At the r²SCAN with HSE06 band edges level, Cu$_{i}$ in β-anhydrous magnesium sulfate (in the growth that favours it most) (remark: further charges may be stable) shows a defect formation energy at mid-gap of 2.33 eV.

According to r²SCAN with HSE06 band edges, V$_{Si}$ in triclinic Li$_2$Rb$_2$SiO$_4$ (space group P-1) (in the growth that favours it most) (remark: further charges may be stable) has a defect formation energy at the valence band maximum (q = +2) of 0.97 eV, a defect formation energy at the valence band maximum (q = +1) of 1.68 eV, a defect formation energy at the valence band maximum (q = 0) of 3.38 eV, a defect formation energy at the valence band maximum (q = -1) of 5.86 eV, a defect formation energy at the valence band maximum (q = -2) of 8.91 eV and a defect formation energy at the valence band maximum (q = -3) of 13.45 eV.

According to r2SCAN meta-GGA, the (100) surface of Ti5Si4 (space group Pnma) (ending in Si over Ti3Si2) has a specific surface energy of 2.3 J/m2.

At the r²SCAN+rVV10 level, triclinic CaMo$_2$O$_{11}$Se$_2$ (space group P-1) shows an exfoliation energy per unit area of 22.2 meV/Å², an energy of exfoliation of 47 meV per atom, a depth of the monolayer valence band maximum below the vacuum level of 7.81 eV and an electron affinity of an isolated layer of 4.62 eV.